r²SCAN+rVV10 gives dichlorobis(cyclopentadienyl)hafnium adsorbed on a full inhibitor layer of butanethiol (bound by BuSH → C4H9* + S* + ½ H2; 2.7 per nm²), less one molecule per cell, on bare W(110) (1.48 nm² cell) (remark: not checked against measurements; the inhibitors move aside, over an unknown barrier) a molecular adsorption energy (negative if bound) of -0.93 eV.
r²SCAN+rVV10//rev-vdW-DF2 predicts that CO adsorbed on the silicon-terminated (112) face of tetragonal MoSi<sub>2</sub> already covered with 2.4 chlorine atoms per square nanometer (1.65 nm² surface supercell) (remark: the same calculation in rev-vdW-DF2 missed its lab check on clean surfaces; the clean surface's cell may differ in width) has a change in adsorption energy from the clean surface (positive if weaker) of -0.42 eV.
scalar-relativistic PBE0 gives the C + Re system (two neutral atoms in free space) (pair energy minus the sum of the isolated-atom energies, lowest state found) (remark: not checked against measurements) an interaction energy (0.2 Å apart) of 7128.3 eV, an interaction energy (0.25 Å apart) of 4349.4 eV, an interaction energy (0.3 Å apart) of 2837.2 eV, an interaction energy (0.35 Å apart) of 1914.0 eV, an interaction energy (0.4 Å apart) of 1323.3 eV and an interaction energy (0.45 Å apart) of 939.1 eV.
ωB97M-V/C-PCM//B3LYP-D4 gives the aqueous cleavage of the Si-As bond of SiH2(OH)-AsH2 (a cluster model of arsenic-doped silicon) by OH⁻ (3 additional explicit water molecules, 1 M etchant, associative mechanism) (remark: this method missed its lab check; in ωB97M-V/SMD it lies below a neighboring minimum, so is no barrier from that side) a Gibbs energy of the second transition state relative to the separated reactants (Si-As breaks, 25 °C) of -20.4 kJ/mol.
r2SCAN predicts that missing O atom with 2 H atoms added, near the boundary of amorphous Al<sub>2</sub>O<sub>3</sub> on amorphous InGaZn<sub>4</sub>O<sub>7</sub> (d<sub>int</sub> = 0.2 Å (in a-Al<sub>2</sub>O<sub>3</sub>, from interface #1)) (remark: one site in one model; a nearby site is lower; a lower state of another sort isn't counted; a lower structure may be missing; the passivant doesn't stay bonded at the defect; not checked against measurements) has a binding energy (positive if bound) relative to 2 free H atoms (Fermi level at the VBM of amorphous InGaZn4O7) of 6.76 eV.
PBEsol on HSE06 geometries gives interstitial Ni in wurtzite GaN [P63mc] (charge +1, spin 1/2, about Cs symmetry, nucleus: Ga with 4 N at 1.93 to 1.95 Å, 3.84 Å from the atom with the most spin) a quadrupole coupling eQVzz/h of ⁶⁹Ga of 8.26 MHz and a net spin on the atom (in its Voronoi cell) of 0.001 electrons.
r²SCAN + Landauer transport predicts that the (30-34)[1-210] symmetric tilt grain boundary in hcp Re (remark: this method missed its lab check; may depend on the cell's size; may not be converged) has a specific resistance of 1.14 fΩ m², a mean electron reflection probability of 58.7 % and a Landauer conductance per area of 0.5167 ×10¹⁵ S/m².
r2SCAN predicts that an In atom (bonded to 6 O; 3.60 Å from the defect) at interstitial H (charge +1; as a hydroxyl; nearest metals Ga at 2.3 Å, Ga at 2.7 Å, In at 2.8 Å, Zn at 2.9 Å and In at 3.0 Å) in amorphous InGaZnO4 (cooled at 3 K/ps) (remark: not checked against measurements; a learned potential made the glass; includes a lasting rearrangement of the glass; without the cell's charged background, about 0.2 eV higher per unit of positive charge; with the core hole its sign may differ) has an initial-state In 1s binding-energy shift (relative to its element's mean in the defect-free film) of -0.59 eV and an initial-state In 1s binding-energy shift (relative to the same atom without the defect) of -0.14 eV.